First-principles data

Q: What does HSE06 ΔSCF on r²SCAN+rVV10 geometries give for a Si atom (bonded to H and 3 C, and to Hf of the surface) of intact adsorbed SiHMe3 on pristine monoclinic HfO2(001) (at a coverage of 0.95/nm²) (remark: its lab check passed, but had no case like this; the surface is metastable, as it has a lower form; at best metastable, as a reacted form is lower)?
A: The Si 2p3/2 core ionization energy (relative to the vacuum level of the surface with no adsorbate, calibrated using one experimental peak) is 106.43 eV.

Q: What does r²SCAN ΔSCF on r²SCAN+rVV10 geometries give for a Si atom (in SiH3; bonded to 3 H, and to O of the surface) of the adsorbed product of the step O-H* + SiH3(NiPr2) → O-SiH3* + HNiPr2 on TiN(111) with a mixed O/OH termination (O:OH = 2:1) filling all sites of the next N layer (at a coverage of 1.08/nm²) (remark: its lab check passed, but had no case like this; an idealized termination; the product may have lower forms)?
A: The E_B(Si 2p3/2) (E_F = 0, calibrated to one experimental line) is 101.72 eV.

Q: What does PBEsol ΔSCF on r²SCAN+rVV10 geometries give for a surface Si atom (bonded to O and 2 C, and to N of the adsorbate; 1.5 Å below the adsorbate-free surface's top heavy atom) beside reacted NH (turned into CH4N (with CH3 from the slab, on Si)) on TMS-functionalized α-cristobalite SiO2(101) with 2.4 O-TMS and 2.4 OH per nm² (at a coverage of 0.61/nm²) (remark: its lab check passed, but had no case like this; one of several forms of this termination; other products may be lower)?
A: The Si 2p3/2 core ionization energy (relative to the vacuum level of the surface with no adsorbate, calibrated using one experimental peak) is 106.18 eV and the Si 2p3/2 BE shift from the substrate signal is -1.40 eV.

Task: estimate the r²SCAN ΔSCF on r²SCAN+rVV10 geometries result for a surface Si atom (bonded to 4 Ni and Si, and to O of the adsorbate; level with the adsorbate-free surface's top heavy atom) beside intact adsorbed AlMe2(OiPr) on pristine (010) facet of Pnma NiSi (smallest lattice constant b) (at a coverage of 0.44/nm²) (remark: its lab check passed, but had no case like this; the thin slab distorts; the surface is metastable, as it has a lower form; at best metastable, as a reacted form is lower).
Answer: E_B(Si 2p3/2) (E_F = 0, calibrated to one experimental line) 100.11 eV, Si 2p3/2 BE shift from the substrate signal 0.55 eV, ΔBE_initial(Si 2p3/2) vs. substrate peak 0.34 eV and relaxation contribution to the Si 2p3/2 chemical shift with respect to the substrate peak 0.21 eV

Q: What does RPBE ΔSCF on r²SCAN+rVV10 geometries give for a surface Si atom (bonded to 3 Co and 3 Si, and to C of the adsorbate; level with the adsorbate-free surface's top heavy atom) beside reacted AlMeCl2 (split into AlCl2 (on Co) and CH3 (on Si)) on adsorbate-free CoSi2(111) cut to expose an intact Si-Co-Si sandwich layer (at a coverage of 0.91/nm²) (remark: its lab check passed, but had no case like this; other products may be lower)?
A: The E_B(Si 2p3/2) (E_F = 0, calibrated to one experimental line) is 99.05 eV and the Si 2p3/2 BE shift from the substrate signal is -0.45 eV.

Q: What does r²SCAN ΔSCF on r²SCAN+rVV10 geometries give for a surface Si atom (bonded to 3 Si, and to Mg of the adsorbate; 0.1 Å below the adsorbate-free surface's top heavy atom; one of 2 alike) beside the adsorbed product of the step MgCp2 → Mg(C5H5)* + C5H5* on Si(100)-p(2×2) (clean, buckled dimers) (at a coverage of 0.85/nm²) (remark: its lab check passed, but had no case like this; the product may have lower forms)?
A: The Si 2p3/2 core ionization energy (relative to the vacuum level of the surface with no adsorbate, calibrated using one experimental peak) is 103.74 eV, the Si 2p3/2 BE shift from the substrate signal is -0.50 eV, the ΔBE_initial(Si 2p3/2) vs. substrate peak is -0.49 eV and the relaxation contribution to the Si 2p3/2 chemical shift with respect to the substrate peak is -0.01 eV.

Q: What does HSE06 ΔSCF on r²SCAN+rVV10 geometries give for a surface Si atom (bonded to 3 N, and to C of the adsorbate; 2.2 Å below the adsorbate-free surface's top heavy atom) beside reacted CO (inserted into a surface Si-N bond) on amorphous Si3N4 with 4.3 F and 4.3 NH per nm² (coverage 0.86 per nm²) (remark: its lab check passed, but had no case like this; one small patch, and a learned potential made the glass; the surface is metastable, as it has a lower form; other products may be lower)?
A: The Si 2p3/2 core ionization energy (relative to the vacuum level of the surface with no adsorbate, calibrated using one experimental peak) is 106.45 eV and the Si 2p3/2 BE shift from the substrate signal is -0.64 eV.

Q: What does r²SCAN ΔSCF on r²SCAN+rVV10 geometries give for a Si atom (bonded to 3 H and N, and to O of the surface) of intact adsorbed SiH3(NiPr2) on bare monoclinic ZrO2(-111) (coverage 0.75 per nm²) (remark: its lab check passed, but had no case like this)?
A: The Si 2p3/2 core ionization energy (relative to the vacuum level of the surface with no adsorbate, calibrated using one experimental peak) is 105.87 eV.

Q: What does HSE06 ΔSCF on r²SCAN+rVV10 geometries give for a surface Si atom (bonded to Cl, Ge and Si, and to O of the adsorbate; 2.3 Å below the adsorbate-free surface's top heavy atom) beside intact adsorbed O2 on Cl-terminated Si0.5Ge0.5(100)-(2×1) (one Cl per dimer atom) (at a coverage of 0.82/nm²) (remark: one random arrangement of the alloy; at best metastable, as a reacted form is lower; a bond of the surface opens)?
A: The Si 2p3/2 core ionization energy (relative to the vacuum level of the surface with no adsorbate, calibrated using one experimental peak) is 107.13 eV and the Si 2p3/2 BE shift from the substrate signal is 1.70 eV.

Task: estimate the HSE06 ΔSCF on r²SCAN+rVV10 geometries result for a Si atom (in Cl3Si; bonded to 3 Cl, and to As of the surface) of the adsorbed product of the step Si2Cl6 → SiCl3* + SiCl3* (SiCl3 = trichlorosilyl) on pristine GaAs(110) (at a coverage of 0.74/nm²) (remark: its lab check passed, but had no case like this; the product may have lower forms).
Answer: Si 2p3/2 core ionization energy (relative to the vacuum level of the surface with no adsorbate, calibrated using one experimental peak) 107.91 eV

Task: estimate the PBEsol ΔSCF on r²SCAN+rVV10 geometries result for a Si atom (bonded to H and 3 N) of intact adsorbed SiH(NMe2)3 on clean anatase-TiO2(101) slab (at a coverage of 0.86/nm²) (remark: its lab check passed, but had no case like this; at best metastable, as a reacted form is lower).
Answer: Si 2p3/2 core ionization energy (relative to the vacuum level of the surface with no adsorbate, calibrated using one experimental peak) 107.11 eV

Q: What does RPBE ΔSCF on r²SCAN+rVV10 geometries give for a surface Si atom (bonded to 2 Si and 4 Ti, and to S of the adsorbate; 0.1 Å below the adsorbate-free surface's top heavy atom) beside adsorbed atomic S on bare, unpassivated (001) surface of the C54 polymorph of TiSi2 (at a coverage of 0.64/nm²) (remark: its lab check passed, but had no case like this; the thin slab distorts; the surface is metastable, as it has a lower form)?
A: The E_B(Si 2p3/2) (E_F = 0, calibrated to one experimental line) is 99.69 eV and the Si 2p3/2 BE shift from the substrate signal is 0.61 eV.